Calculated properties

HSE06 ΔSCF on r2SCAN+rVV10 geometries gives an O atom (bonded to C, and to Si of the surface) of intact adsorbed HCOOH on bare (100)-oriented silicon surface with asymmetric dimers in a primitive (2×2) pattern (coverage 0.85 per nm²) (remark: at best metastable, as a reacted form is lower) an O 1s BE (vs. E_vac of the adsorbate-free surface, one-point calibration to experiment) of 535.89 eV.